With r2SCAN meta-GGA, we obtain for Au1 Sn1 Th1 in P6₃mc a formation enthalpy of -0.68 eV/atom.
Calculations on thallium hexafluorogermanate in P-3m1 with r2SCAN+rVV10 yield a maximum zone-center phonon frequency without the nonanalytic correction of 601 cm-1, a phonon frequency ω of the strongest Raman-active mode with 120 < ω < 400 cm⁻¹ of 302 cm-1, a Raman scattering efficiency of the strongest peak in the 120–400 cm⁻¹ range of 16.8 10⁻⁹ per cm and steradian, a total Raman efficiency S_tot in the 120–400 cm⁻¹ window without LO lines of 17.6 10⁻⁹ per cm and steradian and an integrated intensity of the strongest Raman peak between 120 and 400 cm⁻¹ relative to the whole spectrum of 15 %.